DFT results

O4SiZr (P63mc, no. 186) by SCAN (remark: doubtful: it includes the strain energy of another functional's geometry) → ΔHf -3.28 eV atom⁻¹ [expt.: O4SiZr (zircon, I41/amd): formation enthalpy = -2033.4 kJ/mol (298 K)]
antifluorite Li2Te, (001) in-plane biaxial strain of -1% by PBEsol+D3(BJ) → lowest optical phonon frequency at Γ (imaginary shown as negative) 297.5 cm⁻¹
AlSiTa (P3212, no. 153) by N12 → ΔHf -0.48 eV atom⁻¹
OSZn2 (Pmc21, no. 26) by M06-2X → calculated energy gap 5.20 eV [expt.: ZnO0.5S0.5 (alloy): band gap = 2.6 eV (films by pulsed laser deposition and ALD)]
Li3ClI2 (Imm2) by DFT (r2SCAN) → mean atomic volume 28.3 Å3/atom
Cs2Ge2S2Se2Sr (C2/m, no. 12) by mTASK → directionally averaged hole effective mass (harmonic mean) 0.786 m₀
ordered In0.5Ga0.25Al0.25P (Cm, no. 8) by GW (G0W0@HSE06) → calculated smallest direct gap 2.171 eV
BaZn3 (P4/mmm, no. 123) by PET-OMat-S (machine-learned potential) → ΔHf 0.01 eV atom⁻¹